Computed values

Within r²SCAN, Sr2Au4Zn3Ga [P-4m2] is found to have a permittivity at 633 nm (ε1) of -14 and a permittivity at 633 nm (ε2) of 18.
Within r²SCAN, Ca2RhAu [P4/mmm] is found to have a permittivity at 633 nm (ε1) of -9.6 and a permittivity at 633 nm (ε2) of 10.